Computed values

trisilylamine adsorbed on bare Si0.5Ge0.5(100), with buckled dimers (p(2×2)), molecular adsorption, coverage 0.82 nm⁻² by r²SCAN+rVV10 (remark: one random arrangement of the alloy; at best metastable, as a reacted form is lower in r2SCAN+rVV10) -> deformation energy of the surface 0.35 eV, deformation energy of the adsorbate 0.66 eV, interaction energy of the deformed adsorbate and surface -2.04 eV, nonlocal dispersion term of the adsorption energy -0.48 eV
Ti(OtBu)4 adsorbed on hydroxylated α-Al2O3(0001), with 15.3 bridging OH per nm², coverage 0.73 per nm², intact by r²SCAN+rVV10 -> deformation energy of the surface 0.01 eV, deformation energy of the adsorbate 0.08 eV, interaction energy of the deformed adsorbate and surface -1.13 eV, nonlocal dispersion term of the adsorption energy -0.78 eV
SiMeCl3 adsorbed on α-cristobalite SiO2(101) with 2.4 OSiMe3 and 2.4 OH per nm², molecular adsorption, coverage 0.61 nm⁻² by r²SCAN+rVV10 (remark: one of several forms of this termination) -> deformation energy of the surface 0.07 eV, deformation energy of the adsorbate 0.01 eV, interaction energy of the deformed adsorbate and surface -0.50 eV, nonlocal dispersion term of the adsorption energy -0.37 eV
Ti(NMe2)4 adsorbed on 4H-SiC(0001), with one H on each top Si atom, molecular adsorption, coverage 1.02 nm⁻² by r²SCAN+rVV10 -> deformation energy of the surface 0.00 eV, deformation energy of the adsorbate 0.03 eV, interaction energy of the deformed adsorbate and surface -0.53 eV, nonlocal dispersion term of the adsorption energy -0.49 eV
BuOH adsorbed on TiN(111), with a full layer of O in the places of the next N, and H on one O in three, molecular adsorption, coverage 1.08 nm⁻² by r²SCAN+rVV10 (remark: an idealized termination) -> deformation energy of the surface 0.10 eV, deformation energy of the adsorbate 0.08 eV, interaction energy of the deformed adsorbate and surface -1.14 eV, nonlocal dispersion term of the adsorption energy -0.39 eV
hexafluorobutadiene adsorbed on θ-TaN(0001), with a full layer of NH in the places of the next N, molecular adsorption, coverage 1.12 nm⁻² by r²SCAN+rVV10 (remark: an idealized termination) -> deformation energy of the surface 0.02 eV, deformation energy of the adsorbate 0.06 eV, interaction energy of the deformed adsorbate and surface -0.59 eV, nonlocal dispersion term of the adsorption energy -0.43 eV
TiI4 on a Si(100)-(2×1) slab whose dimer atoms each carry one Cl, coverage 0.85 × 10¹⁴ cm⁻², molecular state by r²SCAN+rVV10 (remark: at best metastable, as a reacted form is lower in r2SCAN+rVV10) -> deformation energy of the surface 0.00 eV, deformation energy of the adsorbate 0.00 eV, interaction energy of the deformed adsorbate and surface -0.42 eV, nonlocal dispersion term of the adsorption energy -0.33 eV, zero-point energy change on adsorption 0.01 eV, highest harmonic wavenumber of the adsorbate 332 cm-1
benzotriazole adsorbed on bare Mo(110), molecular adsorption, coverage 0.89 nm⁻² by r²SCAN+rVV10 -> deformation energy of the surface 0.48 eV, deformation energy of the adsorbate 2.44 eV, interaction energy of the deformed adsorbate and surface -7.01 eV, nonlocal dispersion term of the adsorption energy -0.90 eV
MeSH adsorbed on diamond(100)-(2×1), with one H on each dimer atom, molecular adsorption, coverage 0.99 nm⁻² by r²SCAN+rVV10 -> deformation energy of the surface 0.00 eV, deformation energy of the adsorbate 0.00 eV, interaction energy of the deformed adsorbate and surface -0.25 eV, nonlocal dispersion term of the adsorption energy -0.17 eV, zero-point energy change on adsorption 0.02 eV, highest harmonic wavenumber of the adsorbate 3135 cm-1
SiMe3(NHSiMe3) adsorbed on β-Si3N4(0001) with 6.0 NH2 and 6.0 NH per nm², molecular adsorption, coverage 0.67 nm⁻² by r²SCAN+rVV10 -> deformation energy of the surface 0.04 eV, deformation energy of the adsorbate 0.08 eV, interaction energy of the deformed adsorbate and surface -0.76 eV, nonlocal dispersion term of the adsorption energy -0.45 eV
GeH$_{4}$ on clean amorphous InGaZnO$_{4}$, molecular adsorption, coverage 0.86 nm⁻² by r²SCAN+rVV10 (remark: one small patch, and a learned potential made the glass) -> deformation energy of the surface 0.08 eV, deformation energy of the adsorbate 0.08 eV, interaction energy of the deformed adsorbate and surface -0.80 eV, nonlocal dispersion term of the adsorption energy -0.18 eV, zero-point energy change on adsorption 0.04 eV, highest harmonic wavenumber of the adsorbate 2246 cm-1
CF2 adsorbed on bare Pt(111), coverage 0.94 per nm², intact by r²SCAN+rVV10 -> deformation energy of the surface 0.28 eV, deformation energy of the adsorbate 0.06 eV, interaction energy of the deformed adsorbate and surface -3.38 eV, nonlocal dispersion term of the adsorption energy -0.23 eV, zero-point energy change on adsorption 0.08 eV, highest harmonic wavenumber of the adsorbate 1075 cm-1
CF3 adsorbed on amorphous HfO2 with 6.7 OH per nm², coverage 0.84 per nm², intact by r²SCAN+rVV10 (remark: one small patch, and a learned potential made the glass) -> deformation energy of the surface 2.86 eV, deformation energy of the adsorbate 0.27 eV, interaction energy of the deformed adsorbate and surface -3.69 eV, nonlocal dispersion term of the adsorption energy -0.28 eV, zero-point energy change on adsorption 0.08 eV, highest harmonic wavenumber of the adsorbate 1275 cm-1
OH adsorption complex on clean Ni(111), molecular adsorption, coverage 1.20 nm⁻² by r²SCAN+rVV10 -> deformation energy of the surface 0.15 eV, deformation energy of the adsorbate 0.01 eV, interaction energy of the deformed adsorbate and surface -3.77 eV, nonlocal dispersion term of the adsorption energy -0.14 eV, zero-point energy change on adsorption 0.13 eV, highest harmonic wavenumber of the adsorbate 3785 cm-1
HfCl$_{4}$ on the 0.25 ML fcc-O (2×2) precovered Ir(111) surface, molecular adsorption, coverage 0.98 nm⁻² by r²SCAN+rVV10 -> deformation energy of the surface 0.33 eV, deformation energy of the adsorbate 1.61 eV, interaction energy of the deformed adsorbate and surface -4.46 eV, nonlocal dispersion term of the adsorption energy -0.81 eV, zero-point energy change on adsorption 0.02 eV, highest harmonic wavenumber of the adsorbate 377 cm-1
Al(CH3)3 on a clean Cu(111) slab, molecular adsorption, coverage 1.14 nm⁻² by r²SCAN+rVV10 -> deformation energy of the surface 0.13 eV, deformation energy of the adsorbate 1.05 eV, interaction energy of the deformed adsorbate and surface -2.27 eV, nonlocal dispersion term of the adsorption energy -0.48 eV